Simulation summary

Task: estimate the BEEF-vdW on rev-vdW-DF2 geometries result for an ordered monolayer of the thiol C8H18S (R-SH → RS* + ½ H2, R = octyl) on pristine (0001) facet of Ru (4.54 molecules per nm², 2 per cell) (remark: not checked against measurements).
Answer: ΔE_rxn per molecule (vs uncoated surface + gas, negative if favourable) -2.17 eV and work function Φ of the uncoated substrate 5.23 eV

Task: estimate the detailed balance with unit sticking on RPBE//rev-vdW-DF2 result for the adsorbed CH3NCH2 species on the N-terminated (10-11) facet of ε-phase TaN (remark: the same calculation in rev-vdW-DF2 missed its lab check on binding energies).
Answer: lg(k_des/s⁻¹) at T = 200 °C -4.6, lg(k_des/s⁻¹) at T = 300 °C -0.7 and lg(k_des/s⁻¹) at T = 400 °C 2.0

Task: estimate the r2SCAN result for delta-Ni5Ga3 (r2SCAN structure, axes c < a < b).
Answer: Sharvin conductance per unit area through the (001) plane 0.589 ×10¹⁵ S/m², Sharvin conductance per unit area through the (100) plane 0.646 ×10¹⁵ S/m², Sharvin conductance per unit area through the (010) plane 0.484 ×10¹⁵ S/m², Sharvin conductance per unit area through the (110) plane 0.571 ×10¹⁵ S/m², Sharvin conductance per unit area through the (101) plane 0.594 ×10¹⁵ S/m² and Sharvin conductance per unit area through the (011) plane 0.580 ×10¹⁵ S/m²

Q: What does r²SCAN+rVV10//rev-vdW-DF2 give for the reaction Rh(CH2CHCHCH2)(Cp)* → Rh(CH2CHCCH2)(Cp)* + H* on Rh(211) precovered with 11.2 H per nm² (1.78 nm² cell) (remark: the same calculation in rev-vdW-DF2 missed its lab check on clean surfaces' barriers; the slab's lower magnetic state isn't used)?
A: The activation energy (E_a) relative to the adsorbed reactant state is 0.53 eV and the transition-state energy relative to the gas-phase reactant is -2.93 eV.